Formula	Symmetry	System	Theory	Result	lab value
monoclinic La₂Zr₂GeO₉	C2/m	-	r2SCAN	lattice parameter a 17.63 Å; b 6.149 Å; lattice constant c 7.851 Å; ∠(a, c) of the conventional cell 111.0 °	-
SmAu2Si2	I4/mmm	-	PBEsol	lattice parameter a 4.283 Å; lattice constant c 10.13 Å	a = 4.26, c = 10.17 Å (ThCr2Si2 type, X-ray powder diffraction)
triclinic Mg₅HfAu₆	P-1	-	r2SCAN	lattice parameter a 4.669 Å; b 6.601 Å; lattice constant c 8.081 Å	-
InSbSe₃	-	free-standing 2D crystal	PBEsol	lattice parameter a 3.931 Å; b 6.815 Å; z_max − z_min of the atomic positions 6.883 Å	-
IrCo7Si8	R3	Mn substituting for Co (site 3 of 3), 1 in 14	r2SCAN	lattice parameter a 6.282 Å; lattice constant c 15.41 Å; average nearest-neighbor distance at the 13-coordinate dopant site 2.544 Å; volumetric strain based on volume per atom 0.461 %	-
infinite-layer SrCuO2	P4/mmm	Y substituting for Sr, 1 in 8	r2SCAN	lattice parameter a 3.917 Å; lattice constant c 3.384 Å; average nearest-neighbor distance at the 8-coordinate dopant site 2.436 Å; volumetric strain based on volume per atom -1.339 %	-
monoclinic MoVS₄	Cm	-	r2SCAN+D3(BJ)	lattice parameter a 12.01 Å; b 3.169 Å; lattice constant c 5.508 Å; ρ 4.411 g/cc; mean nearest-neighbour distance 2.352 Å; ∠(a, c) of the conventional cell 98.76 °	-
trigonal TiHf₄NbC₆	P3m1	W incorporated on the Hf sublattice (W_{Hf}) (site 1 of 4), 1/16 substitution	r2SCAN	lattice parameter a 3.218 Å; lattice constant c 15.74 Å; average nearest-neighbor distance at the 6-coordinate dopant site 2.226 Å; volumetric strain based on volume per atom -1.017 %	-
In2Al4N3P3	P3m1	-	r2SCAN	lattice parameter a 3.628 Å; lattice constant c 17.82 Å	-
tetragonal VMo₄GeSi₂	I4/mcm	-	r2SCAN	lattice parameter a 9.692 Å; lattice constant c 4.841 Å; ρ 8.232 g/cc; mean nearest-neighbour distance 2.517 Å; minimum interatomic distance 2.420 Å	-
tetragonal Al₂S₃	I4₁md	Sb incorporated on the S sublattice (Sb_{S}) (3-fold site), 1/24 substitution	r2SCAN	lattice parameter a 6.777 Å; lattice constant c 10.78 Å; average nearest-neighbor distance at the 3-coordinate dopant site 2.614 Å; volumetric strain based on volume per atom 2.882 %	-
tetragonal Sc₂VRh₅B₂	P4/mbm	-	r2SCAN	lattice parameter a 9.334 Å; lattice constant c 3.042 Å	a = 9.278, c = 3.095 Å (298 K)
tetragonal La₂Ni₄GeSb₃	P-4m2	As incorporated on the Sb sublattice (As_{Sb}) (4-fold site), 1/12 substitution	r2SCAN	lattice parameter a 4.393 Å; lattice constant c 9.953 Å; average nearest-neighbor distance at the 4-coordinate dopant site 2.370 Å; volumetric strain based on volume per atom -1.012 %	-
orthorhombic ordered Ba₀.₅Ca₀.₅O	Pnma	Sc incorporated on the Ba sublattice (Sc_{Ba}), 1/8 substitution	r2SCAN	lattice parameter a 6.219 Å; b 3.736 Å; lattice constant c 12.09 Å; average nearest-neighbor distance at the 7-coordinate dopant site 2.677 Å; volumetric strain based on volume per atom -0.335 %	-
Zn2Cl3Br	Pmm2	Se substituting for Cl (site 3 of 3), 1 in 12	HSE06+D3	lattice parameter a 3.719 Å; b 3.808 Å; lattice constant c 11.27 Å; average nearest-neighbor distance at the 2-coordinate dopant site 2.414 Å; volumetric strain based on volume per atom 1.187 %	-
trigonal Pt₅SSe₈Te	P3m1	-	r2SCAN+D3(BJ)	lattice parameter a 3.745 Å; lattice constant c 26.01 Å	-